Simulation summary

* Ni2Pt4Zr3Hf3 in P-1, #2, (2+2) SL: SevenNet-l3i5 (machine-learned potential) formation energy from the elements -0.91 eV per atom
* Nb6TeS in P-3, #147, (3+3) SL: OFR2 mean density of states in a window of roughly ±0.4 eV centred on E_F 0.568 states/eV per atom
* ZrTi2NiSi4 in Pm: SevenNet-0 (machine-learned potential) formation energy from the elements -0.67 eV per atom
* Bi4TeSeS in R3m, #160, (1+1) SL: LDA average volume per atom 29.6 Å³ per atom
* Pd4Mn4Co2PtFe in P1, #1, (2+2) SL: PBEsol (remark: not the ground state) density 10.41 g cm⁻³, mean NN distance 2.520 angstrom, a 4.623 angstrom, b lattice parameter 5.318 angstrom, cell parameter along the c axis 6.589 angstrom, average distance between Mn and its 12 nearest neighbours 2.677 angstrom
* NbHfSeSTe2 in P3m1, #156, (2+2) SL: r²SCAN+rVV10 mean density of states in a window of roughly ±0.4 eV centred on E_F 0.445 states/eV per atom, polycrystalline shear modulus in the Voigt-Reuss-Hill approximation 23.09 GPa, VRH Young's modulus 56.26 GPa, elastic stiffness coefficient c11 103.6 GPa, elastic stiffness coefficient c12 20.84 GPa, elastic stiffness coefficient c13 11.28 GPa
* BaMgSbH in P4/nmm: PET-OMat-S (machine-learned potential) elastic stiffness coefficient c44 28.31 GPa, highest phonon frequency at q = 0 for the cell used in the calculation 721.1 cm^-1, Poisson's ratio ν_H in the Hill approximation 0.218, polycrystalline P-wave velocity 3.493 km s⁻¹, polycrystalline transverse sound velocity 2.097 km s⁻¹, Debye temperature derived from elastic moduli 233.2 K
* Ga7MgSr2 in P-4m2, #115: LDA mean density of states in a window of roughly ±0.4 eV centred on E_F 0.260 states/eV per atom
* Ce2AgAuGe2 in P3m1, 1 + 1 superlattice: PBEsol average volume per atom 21.5 Å³ per atom
* Cu3Pd2Ni2Mn in P4mm, #99, (1+1) SL: PBEsol mean density of states in a window of roughly ±0.4 eV centred on E_F 0.967 states/eV per atom, spin polarisation of the electronic states near the Fermi level 7.01 %, largest atomic spin magnetic moment 3.313 Bohr magnetons, E_MCA (positive: easy axis, negative: easy plane) 0.004 meV/atom, magnetocrystalline anisotropy constant K (K > 0 for an easy axis) 0.049 MJ/m³, orbital part of the moment on the most strongly magnetic element 0.014 Bohr magnetons
* Al3CuRh2Pt2 in Pmm2, #25, (2+2) SL: PBEsol average volume per atom 13.6 Å³ per atom
* InAu2Bi in Amm2: LDA mean density of states in a window of roughly ±0.4 eV centred on E_F 0.394 states/eV per atom
* SnZnTi6 in P4/mmm, #123, (1+1) SL: LDA (remark: doubtful: it includes the strain energy of another functional's geometry) formation energy from the elements -0.22 eV per atom
* VCa2O3 in P-3m1, #164: HSE12s (remark: not the ground state) largest atomic spin magnetic moment 2.469 Bohr magnetons
* Mg4Cd2S2Te3Se in Cm, #8: HSE06 formation energy from the elements -1.03 eV per atom
* TlLiBr2Cl2 in Cm, #8, (1+1) SL: LDA bulk modulus B_0 24 GPa